DFT results

* Al3 Fe8 Nb1 [P3m1]: r²SCAN density of states within about 0.4 eV of the Fermi level 0.636 states/eV per atom, spin polarisation near the Fermi level -12.61 %, largest spin moment on one atom 2.465 μB
* Al1 Mg6 Zn1 [C2/m], neutral Mg antisite on the Al site (MgAl), 32-atom cell: HSE density of states within about 0.4 eV of the Fermi level 0.318 states/eV per atom
* Ge4 Ir1 [P3_121], substitutional Bi on the Ge site (BiGe) (site 2 of 3), 1 in 24: LDA density of states within about 0.4 eV of the Fermi level 0.225 states/eV per atom
* Ti3Pd2Al2 [R-3m], neutral C interstitial, 28-atom cell: r²SCAN density of states within about 0.4 eV of the Fermi level 0.533 states/eV per atom, spin polarisation near the Fermi level 22.79 %, net spin moment of the cell 14.71 μB, largest spin moment on one atom 1.175 μB
* Nb1 S1 [P-3m1]: TM density of states within about 0.4 eV of the Fermi level 0.632 states/eV per atom
* Ca2 Cu1 Ge2 [C2/m]: rev-vdW-DF2 density of states within about 0.4 eV of the Fermi level 0.348 states/eV per atom
* As1 Ga2 P1 [P-1]: HSE density of states within about 0.4 eV of the Fermi level 0.303 states/eV per atom
* Au1 Ir3 Si4 Y2 [C222], neutral vacancy on the Si sublattice (VSi) (site 2 of 3), 40-atom cell: HSE density of states within about 0.4 eV of the Fermi level 0.433 states/eV per atom
* Ba1 Ca2 La1 Ni1 [P4/mmm], neutral La antisite on the Ba site (LaBa), 30-atom cell: LDA density of states within about 0.4 eV of the Fermi level 1.074 states/eV per atom
* Pt2 Te3 [R-3c], substitutional Pb on the Pt site (PbPt), 1 in 12: SOGGA11 density of states within about 0.4 eV of the Fermi level 0.512 states/eV per atom
* Ge1 Nb2 Sb2 Si1 [P-4m2], neutral Ge self-interstitial (Ge_i), 24-atom cell: r²SCAN density of states within about 0.4 eV of the Fermi level 0.376 states/eV per atom
* Au3 Ge4 In1 Sr2 [P-4m2]: GGA-PBEsol density of states within about 0.4 eV of the Fermi level 0.301 states/eV per atom
* Au1 La2 Pt1 Zn4 [Amm2], neutral vacancy on the Au sublattice (VAu), 32-atom cell: r²SCAN density of states within about 0.4 eV of the Fermi level 0.544 states/eV per atom
* Hf3 N6 Nb2 Zr1 [P-6m2], neutral Nb antisite on the Hf site (NbHf) (site 2 of 2), 48-atom cell: r²SCAN density of states within about 0.4 eV of the Fermi level 0.356 states/eV per atom
* Au3In2Sb [C2/m], neutral H interstitial, 36-atom cell: r²SCAN (remark: doubtful) density of states within about 0.4 eV of the Fermi level 0.355 states/eV per atom
* Co2 Fe2 Ni3 Pt1 [Pmm2], neutral vacancy on the Pt sublattice (VPt), 32-atom cell: GGA-PBEsol density of states within about 0.4 eV of the Fermi level 0.886 states/eV per atom, spin polarisation near the Fermi level -46.45 %, net spin moment of the cell 44.17 μB, largest spin moment on one atom 2.941 μB